Computed values

When CdAl4Sb4S [R3m] is calculated with SevenNet-0 (machine-learned potential), the GH is 16.78 GPa, the E_VRH is 45.08 GPa, the C11 is 71.79 GPa, the C12 is 36.31 GPa, the C13 is 34.55 GPa and the C33 is 77.81 GPa. When Mg5CrNi2O8 [P4/mmm] is calculated with MACE-MPA-0 (machine-learned potential), the GH is 98.17 GPa, the E_VRH is 242.7 GPa, the C11 is 252.8 GPa, the C12 is 101.5 GPa, the C13 is 103.2 GPa and the C33 is 257.1 GPa. When VTa3C3Si [R3m] is calculated with MACE-MPA-0 (machine-learned potential), the GH is 34.80 GPa, the E_VRH is 98.91 GPa, the C11 is 340.4 GPa, the C12 is 149.6 GPa, the C13 is 156.2 GPa and the C33 is 280.4 GPa. We ran PET-MAD-S 1.6 (machine-learned potential) on Ga5N2PAs2 [Imm2] and found that its GH is 57.55 GPa, its E_VRH is 143.8 GPa, its Poisson's ratio (Hill) is 0.250, its estimated Vickers hardness (empirical correlation) is 8.690 GPa, its polycrystalline longitudinal sound velocity is 5.646 km/s and its transverse sound velocity vt of the polycrystalline aggregate is 3.261 km/s. We ran GGA-PBEsol on ScSbTe [P4/nmm] and found that its GH is 36.12 GPa, its E_VRH is 92.82 GPa, its C11 is 119.5 GPa, its C12 is 75.26 GPa, its C13 is 32.63 GPa and its C33 is 130.0 GPa. When Mg2HgCdTe4 [P3m1] is calculated with r²SCAN, the GH is 13.36 GPa, the E_VRH is 35.96 GPa, the C11 is 58.47 GPa, the C12 is 32.69 GPa and the C13 is 25.52 GPa. We ran MACE-MPA-0 (machine-learned potential) on In3AlAs2Sb2 [P-4m2] and found that its GH is 21.51 GPa, its E_VRH is 56.36 GPa, its C11 is 83.90 GPa, its C12 is 22.63 GPa, its C13 is 41.56 GPa and its C33 is 65.86 GPa. We ran MACE-MPA-0 (machine-learned potential) on Fe5Co2Pt [R3m] and found that its GH is 72.51 GPa, its E_VRH is 193.5 GPa, its C11 is 329.9 GPa, its C12 is 147.5 GPa, its C13 is 108.7 GPa and its C33 is 365.1 GPa. When MgZr2Mo [P4/mmm] is calculated with PET-MAD-S 1.6 (machine-learned potential), the GH is 29.20 GPa, the E_VRH is 76.93 GPa, the C11 is 146.3 GPa, the C12 is 54.68 GPa, the C13 is 50.77 GPa and the C33 is 71.31 GPa. When AuAlTe2 [I-42d] is calculated with optPBE-vdW, the GH is 17.32 GPa, the E_VRH is 46.36 GPa, the C11 is 63.01 GPa, the C12 is 39.99 GPa, the C13 is 40.68 GPa and the C33 is 60.23 GPa. When RbCl [Fm-3m] (constrained to the KCl lattice) is calculated with vdW-DF2, the GH is 11.07 GPa, the E_VRH is 30.25 GPa, the C11 is 92.61 GPa, the C12 is 10.19 GPa and the C44 is 2.57 GPa. Measurements on unstrained RbCl (cubic, Fm-3m) find a shear modulus of 7.5 GPa (polycrystal, 293 K), a Young's modulus of 21 GPa (polycrystal, 293 K) and a C11 of 36.24 GPa (single crystal, 300 K). Measurements on unstrained RbCl (rock salt, Fm-3m) find a C12 of 6.2 GPa (single crystal) and a C44 of 4.75 GPa (single crystal). We ran MACE-MPA-0+D3(BJ) (machine-learned potential) on BaLaPSe [R3m] and found that its GH is 32.49 GPa, its E_VRH is 81.78 GPa, its C11 is 98.16 GPa, its C12 is 33.40 GPa, its C13 is 39.46 GPa and its C33 is 87.53 GPa. When Rh2Ni [P-3m1] is calculated with PET-OMat-S (machine-learned potential), the GH is 120.5 GPa, the E_VRH is 306.4 GPa, the C11 is 413.6 GPa, the C12 is 144.2 GPa, the C13 is 125.0 GPa and the C33 is 390.4 GPa. When HfMo3N4 [C2/m] is calculated with PET-OMAD-S (machine-learned potential), the GH is 184.7 GPa, the E_VRH is 463.1 GPa, the Poisson's ratio (Hill) is 0.254, the polycrystalline longitudinal sound velocity is 7.279 km/s, the transverse sound velocity vt of the polycrystalline aggregate is 4.181 km/s and the θD from the mean sound velocity is 636.2 K. When Nb11Cr [Cmmm] is calculated with PET-OMat-S (machine-learned potential), the GH is 14.60 GPa, the E_VRH is 42.60 GPa, the Poisson's ratio (Hill) is 0.459, the polycrystalline longitudinal sound velocity is 4.797 km/s, the transverse sound velocity vt of the polycrystalline aggregate is 1.321 km/s and the θD from the mean sound velocity is 172.0 K. When Mg2Cd2S3Se [C2] is calculated with PET-OMat-S (machine-learned potential), the GH is 17.56 GPa, the E_VRH is 47.27 GPa, the highest phonon frequency at q = 0 for the cell used in the calculation is 327.7 cm⁻¹, the total energy with respect to the Amm2-ordered phase is 0.250 meV atom⁻¹, the Poisson's ratio (Hill) is 0.346 and the polycrystalline longitudinal sound velocity is 4.517 km/s.